Simulation summary

crystal  space group  case  functional  minimum Fe/Mn site-exchange energy [eV]
cubic Ni6FeMn  Fm-3m, No. 225  elements: Fe and Mn  r²SCAN  -0.03